We ran SevenNet-0 (machine-learned potential) on Cd₂Mg₂ZnTe₅ (space group R3m, rhombohedral) and found that its c44 is 10.16 GPa, its Poisson's ratio (Hill) is 0.358, its speed of sound (longitudinal, polycrystalline) is 3.307 km/s, its aggregate shear-wave velocity VS is 1.554 km/s and its ΘD (elastic) is 160.5 K.